DFT results

tetragonal YPt$_{4}$CuGa$_{2}$ (P4/mmm); PBEsol; wavenumber of the lowest-lying optical phonon at the Brillouin zone centre (negative if imaginary) -43.97 1/cm